First-principles data

| Formula | Space group | System | Method | Remark | Result |
|---|---|---|---|---|---|
| ZnGaAlS<sub>2</sub>O<sub>2</sub> | No. 5 | - | PBEsol+D3(BJ) | - | computed band gap 1.26 eV |
| CdAt<sub>2</sub> | No. 137 | - | PET-MAD-S 1.6+D3(BJ) (machine-learned potential) | - | volume 42.6 Å³/atom |
| In2GaAl2P5 | I-4m2 | - | SevenNet-l3i5 (machine-learned potential) | - | volume 23.0 Å³/atom |
| Ca<sub>6</sub>PtAg | No. 38 | - | PET-OMAD-S (machine-learned potential) | - | energy of formation -0.37 eV/atom |
| LiBiH<sub>6</sub> | No. 149 | - | HSE06 | doubtful | computed band gap 0.22 eV |
| LaAgAs | P-6m2 | - | vdW-DF-C09 | - | energy of formation -0.80 eV/atom |
| PbGeP<sub>2</sub> | No. 122 | - | LDA | - | volume 22.2 Å³/atom |
| In<sub>3</sub>GaP<sub>3</sub>As | No. 38 | +3% biaxial strain in the (001) plane, other dimensions held | SevenNet-0 (machine-learned potential) | - | energy relative to the unstrained cell 16.93 meV/atom; mean in-plane stress, positive in tension 3.272 GPa |